First-principles data

ωB97X-D3(BJ) gives gaseous LuF3⁺ (doublet, cation of: lutetium trifluoride) a shortest central atom–ligand distance d(Lu–F) of 1.882 Å, a maximum centre-to-ligand Lu–F distance of 2.052 Å, a narrowest F–Lu–F angle of 58 ° and a largest fluorine–lutetium–fluorine bond angle of 114 °.